First-principles data

Ni4Ca3Ge4 in I-43m, No. 217 | r2SCAN meta-GGA | net spin moment: 0.00 μ_B/atom
BiTmTe3 in P2_1/m, No. 11 | r2SCAN+D4 (remark: 4f moments left out) | net spin moment: 0.00 μ_B/atom
Sr2CN2F2 in Cmce, No. 64 | r2SCAN+rVV10 | net spin moment: 0.00 μ_B/atom
Pd8Pt7TiF48 in R-3 | r2SCAN0 (remark: the magnetic order is undecided) | net spin moment: 0.25 μ_B/atom
HgBe15Se8S8 in Fmm2 | r2SCANh | net spin moment: 0.00 μ_B/atom
SnPd8Se15O40 in P1, No. 1 | HSE06+D3 | net spin moment: 0.00 μ_B/atom
BaAg3Zn2 in P6/mmm | r2SCAN+rVV10 | net spin moment: 0.00 μ_B/atom
Hg2GeTe4 in I-4, No. 82 | r2SCAN meta-GGA | net spin moment: 0.00 μ_B/atom
PdY2BaO5 in P4/mbm, No. 127 | HSE06 hybrid DFT | net spin moment: 0.00 μ_B/atom
TlCu6S4 in I4/mmm | r2SCAN meta-GGA | net spin moment: 0.00 μ_B/atom
Zn3TeS2 in Cmc2_1, No. 36 | r2SCAN+rVV10 | net spin moment: 0.00 μ_B/atom
Al6CrHf in P4/mmm, No. 123 | r2SCAN meta-GGA | net spin moment: 0.00 μ_B/atom